Crystal & Space group & Functional & Result \\
\hline
Ca$_{3}$LaP$_{3}$ & P2$_{1}$3 & r2SCAN meta-GGA & strongest infrared line 232 cm-1; strongest infrared line's intensity 853 km/mol; total infrared intensity 5183 km/mol; highest polar longitudinal frequency 328 cm-1 \\
Ag(C$_{4}$H$_{4}$N$_{2}$)(NO$_{2}$) & C2/c & r²SCAN with spin–orbit coupling & undoped conductivity over relaxation time (best conducting, 900 K) 0.00024 ×10¹⁸ per Ω m s; undoped conductivity over relaxation time (second, 900 K) 0.00021 ×10¹⁸ per Ω m s; undoped conductivity over relaxation time (third, 900 K) 0.00017 ×10¹⁸ per Ω m s \\